{"formula": "aluminum dangling bond with three N neighbours plus an added H atom, near the interface of Si3N4 grown on the polar faces of Al0.25Ga0.75N", "case": "0.7 Å deep in Al0.25Ga0.75N, measured from interface 1, its cation face (0001) adjoining Si3N4", "xc": "r2SCAN meta-GGA", "remark": "one site in one model; a lower structure may be missing; a form with H as a separate proton is probably lower; not checked against measurements", "H binding energy, E_F at the valence band top of Al0.25Ga0.75N, reference interstitial H 5.8 Å into Al0.25Ga0.75N, positive when bound [eV]": -2.31}
{"formula": "Si4O5N2/Si(001)", "case": "interstitial H (charge -1; 1.0 Å into the Si from the interface; nearest its centre are H at 0.0 Å, Si at 1.5 Å and O at 2.4 Å) in a stack", "xc": "PBEsol on HSE06 geometries", "remark": "atoms' shifts narrowly missed their lab check; one small model of the interface; a bond of the stack has broken", "initial-state Si 2p binding energy shift due to the defect, for a single atom 3.1 Å from the defect centre [eV]": -0.57, "initial-state O 1s binding energy shift due to the defect, for a single atom 3.1 Å from the defect centre [eV]": -0.27, "initial-state N 1s binding energy shift due to the defect, for a single atom 3.2 Å from the defect centre [eV]": -0.34, "initial-state Si 2p binding energy shift due to the defect, for a single atom 3.3 Å from the defect centre [eV]": -0.24, "initial-state Si 2p binding energy shift due to the defect, for a single atom 3.4 Å from the defect centre [eV]": -0.32, "initial-state Si 2p binding energy shift due to the defect, for a single atom 3.6 Å from the defect centre [eV]": -0.26}
{"formula": "Ti5Si3", "sg": "P63/mcm", "case": "Ir in solid solution, chemical potentials bounded by the elemental phases or spontaneous vacancy formation, competing compounds not considered", "xc": "RPBE on r2SCAN geometries", "remark": "the same calculation in r2SCAN missed its lab check", "activation energy for Ti-vacancy-mediated diffusion at equilibrium under Ti-rich conditions, referenced to the most stable site [eV]": 6.41, "equilibrium activation energy for diffusion by the Ti vacancy mechanism, relative to its most stable site (Si-rich limit) [eV]": 3.94}
{"formula": "monoclinic HfO2", "sg": "P21/c", "case": "Sn_{Hf}–Ba_{Hf} pair, most stable geometry for each charge state", "xc": "DD-r2SCAN", "remark": "not checked against measurements", "(-/2-) charge transition level above the VBM [eV]": 2.22, "pressure dependence of the (-1/-2) level above E_V, d(E_T − E_V)/dP [meV/GPa]": 17, "pressure derivative of the (-1/-2) level depth below the conduction-band minimum [meV/GPa]": -9}
{"formula": "gaseous Mo(NH3)", "case": "name: amminemolybdenum", "xc": "PBE0-D3(BJ)//ωB97X-D3(BJ)", "remark": "not checked against measurements; a ground state's spin is unsure", "AEA to a weakly bound anionic complex of fragments [eV]": 0.34}
{"formula": "HfZrO4", "sg": "Pc", "case": "C_{O}–C_{O} pair, atomically ordered alloy, global-minimum geometry for each charge state q", "xc": "HSE06 hybrid DFT", "remark": "its two charges lie on unlike sites or axes; not checked against measurements", "(2+/0) charge transition level above the VBM [eV]": 3.39, "pressure dependence of the (+2/0) level above E_V, d(E_T − E_V)/dP [meV/GPa]": 0, "pressure derivative of the (+2/0) level depth below the conduction-band minimum [meV/GPa]": 11}
{"formula": "bare (110) face of RuAl", "case": "C atom (bonded to 3 C and Ru; C-C 1.41 to 1.49 Å, C-Ru 2.28 Å) of intact adsorbed (2,4-dimethylpentadienyl)(ethylcyclopentadienyl)ruthenium, adsorbed at an areal density of 1.00/nm²", "xc": "RPBE ΔSCF on r2SCAN+rVV10 geometries", "remark": "its lab check passed, but had no case like this; partly dissociated, with a bond stretched by over 18%", "binding energy of the C 1s photoemission line (zero at the Fermi level, calibrated using one measured line) [eV]": 284.72}
{"formula": "perovskite SrTiO3:Ca (4 Ca_Sr per 8 f.u.)", "case": "+2% equibiaxial strain in the (111) film plane, single quasirandom cell in space group P1, a ≤ b ≤ c in the pseudocubic frame", "xc": "GGA-PBEsol", "remark": "not checked against measurements", "lattice constant a [Å]": 3.877, "b-axis length [Å]": 3.896, "unit-cell dimension c [Å]": 3.932, "volume per formula unit [Å3]": 59.33}
{"formula": "the reaction Rh(EtCp)(chd)* → Rh(cyclo[CH2CHCHCHCHCH])(EtCp)* + H* on Rh(111) precovered with 1.3 (EtCp) per nm²", "case": "1.57 nm² cell, chd: 1,3-cyclohexadiene", "xc": "harmonic transition-state theory on optB88-vdW//rev-vdW-DF2", "remark": "the same calculation in rev-vdW-DF2 missed its lab check on clean surfaces' barriers; any barrier to entering the layer is left out; may be too fast, as any rise to the separated fragments isn't counted", "log10 of the reactive sticking probability at 300 °C, assuming no blocking by the layer": 0.0}
{"formula": "α-cristobalite SiO2(101) with 4.9 single silanols per nm²", "case": "etch step (*NH)SiF2(CH3) + HCl(g) → *NH2 + SiClF2(CH3)(g) (HCl breaking the last Si-N back bond), 1.63 nm² cell", "xc": "r2SCAN+rVV10", "calculated electronic band gap of the thin slab prior to the step, with surface states included [eV]": 6.02, "calculated gap between the highest occupied and lowest unoccupied levels of the thin slab, surface states included, after the step and loss of any gaseous product [eV]": 5.32}
{"formula": "Hf0.5Zr0.5O2:Zn (Pca2₁, 3.12% cation-site substitution, 1.56% of O sites vacant for charge balance)", "case": "(111) film, -2% biaxial strain, Zr16Hf15ZnO63 SQS cell, homogeneous polarization switching via Pbcm with O crossing the cation planes", "xc": "r2SCAN+rVV10", "remark": "this method missed its lab check; real films switch at far lower fields", "intrinsic switching field from the maximum slope of the energy path, forward [MV/cm]": 14.6, "homogeneous-switching coercive field from the path's steepest slope, backward [MV/cm]": 15.0}
{"formula": "anatase TiO2:Zn,W (1 Zn and 1 W at Ti sites, 16-formula-unit cell)", "case": "energetically preferred among the configurations studied, free of stress, space group No. 25 (Pmm2), a ≤ b (ideal anatase host axes)", "xc": "PBEsol on r2SCAN+rVV10 geometries", "remark": "not checked against measurements", "average Born effective charge of Ti along the a axis [e]": 6.50, "mean Born charge of titanium in the b direction [e]": 6.45, "Born effective charge along c averaged over all Ti ions [e]": 5.52, "average Born effective charge of Zn along the a axis [e]": 2.70, "mean Born charge of zinc in the b direction [e]": 2.89, "Born effective charge along c averaged over all Zn ions [e]": 2.77}
{"formula": "(La, Sc) co-doped Ruddlesden-Popper Sr4Ti3O10 (1 La on Sr sites and 1 Sc on Ti sites per 2 formula units)", "case": "most stable configuration found, fully relaxed (zero stress), space group P1, RP cell axes ordered a ≤ b, single domain, clamped, 0 K", "xc": "GGA-PBEsol", "remark": "the same calculation in r2SCAN+rVV10 missed its lab check; the Ruddlesden-Popper cell can't hold tilts that may lower it; the cell is polar, so this may be a frozen ferroelectric's response", "isotropic average of the static dielectric tensor": 84.5, "static κ along the a axis": 124, "total (electronic + ionic) dielectric constant along b": 98.0, "static dielectric constant along c": 32.1}
{"formula": "NiSi2", "sg": "Fm-3m", "case": "N trapped at a vacancy of Ni", "xc": "r2SCAN meta-GGA", "remark": "not checked against measurements", "log10 of the vacancy concentration per host atom required to trap 50% of the N at 100 °C": -17.0, "log10 of the vacancy concentration per host atom required to trap 50% of the N at 400 °C": -9.6, "log10 of the vacancy concentration per host atom required to trap 50% of the N at 800 °C": -6.2}
{"formula": "HfB2", "sg": "P6/mmm", "case": "Ta diffusion via vacancies, substitutional on the Hf site, paired with V_Hf", "xc": "optB86b-vdW on r2SCAN geometries", "remark": "the same calculation in r2SCAN missed its lab check; may not be converged with the cell's size", "Q at fixed vacancy concentration [eV]": 6.85}
{"formula": "the product complex of the gas-phase abstraction Ni(tmeda)Cl2 + NH2 → Ni(CH3N(CH2)CH2CH2N(CH3)CH3)Cl2 + NH3", "case": "doublet; tmeda: tetramethylethylenediamine", "xc": "PBE0-D3(BJ)//ωB97X-D3(BJ)", "remark": "not checked against measurements; spin-contaminated", "ΔH(298 K) relative to separated reactants [kJ/mol]": -153.4}
{"formula": "the reaction N2H4* → NH2NH* + H* on Ir(111) precovered with 2.9 CH2CHCH2 per nm²", "case": "1.03 nm² cell", "xc": "RPBE//rev-vdW-DF2", "remark": "not checked against measurements; the layer rearranges into a higher form than its reference, and a lower one may exist", "energy of reaction with all species adsorbed separately [eV]": 0.09}
{"formula": "Mo3Si", "sg": "Pm-3n", "case": "point defect Rh_{Mo}, chemical potentials bounded by the elemental phases or spontaneous vacancy formation, competing compounds not considered", "xc": "optB86b-vdW on r2SCAN geometries", "remark": "not checked against measurements", "dissolution energy of Rh from bulk Rh (Mo-rich) [eV]": 0.68, "dissolution energy of Rh from bulk Rh (Si-rich) [eV]": 0.28}
{"formula": "clean β-Si3N4(0001) surface", "case": "surface N atom (bonded to 2 Si, and to C of the adsorbate; 0.3 Å below the adsorbate-free surface's top heavy atom) beside intact adsorbed C2H4, adsorbed at an areal density of 0.67/nm²", "xc": "r2SCAN on r2SCAN+rVV10 geometries", "remark": "the surface is metastable, as it has a lower form", "Q_Bader of N (ground state) [e]": -1.95, "Bader charge on N in the core-hole state, including the charge of the hole [e]": -1.54}
{"formula": "amorphous InGaZnO_x (In/Ga/Zn molar ratio 1/1/2)", "case": "In atom (bonded to 6 O; 3.66 Å from the defect) at interstitial H (charge -1; as H on metal; nearest metals Zn at 1.7 Å, Zn at 1.8 Å, Zn at 2.8 Å, Zn at 3.0 Å and In at 3.0 Å)", "xc": "LAK on r2SCAN geometries", "remark": "such values missed their lab check, which had only other elements; a learned potential made the glass; usually not the lowest form at this charge", "C_Q (e²qQ/h) of ¹¹⁵In [MHz]": -258}
{"formula": "product complex of the gas-phase protolysis Ru(dmpd)2 + HI → Ru(dmpd)I + Hdmpd", "case": "singlet; Hdmpd: 2,4-dimethyl-1,3-pentadiene, dmpd: 2,4-dimethylpentadienyl", "xc": "ωB97X-D3(BJ)", "H–C distance (bond formed in the reaction) [Å]": 1.10, "Mayer bond order of the H–C bond formed in the reaction": 0.96}
{"formula": "ZrSiO4", "sg": "I41/amd", "case": "La on Zr's site next to Y on Zr's site, charge 0, spin 1, about C1 symmetry, nucleus: Y with 8 O at 2.20 to 2.62 Å, part of the defect, 6.04 Å from the atom with the most spin", "xc": "DD-PBE0 on HSE06 geometries", "remark": "the defect's images may have set the spin's place", "Voronoi atomic spin population ρ [electrons]": -0.004}
{"formula": "formation of [Ge(C6H4NO2)(OH)4]⁻ and H2O from [Ge(OH)5]⁻ and C6H5NO2 in aqueous media", "case": "ligand, in any protonation state: picolinate", "xc": "ωB97M-V/C-PCM//B3LYP-D4 with no outer waters", "remark": "not checked against measurements, and ωB97M-V/SMD's mean absolute error on binding constants is 9.3 log units", "decimal logarithm of the equilibrium constant K at 25 °C": 7.3}
{"formula": "Mg3CdTe4", "sg": "P-43m", "case": "Li on Mg's site, an ordered alloy", "xc": "r2SCAN+rVV10 with HSE06 band edges + a polaron self-interaction correction", "remark": "a charge may not be stable; this method missed its lab check on levels", "zero-phonon energy for electron capture at a centre of charge 0 [eV]": 2.18, "E_rel (e⁻ capture at q = 0) [eV]": 0.55, "average phonon energy for electron capture in charge state 0 [meV]": 22, "Huang–Rhys factor (lower bound) for electron capture in the 0 charge state": 25.6, "classical NMP barrier (e⁻ capture, initial charge state 0) [eV]": 1.20, "PL FWHM (300 K, electron capture, initial charge 0) [eV]": 0.41}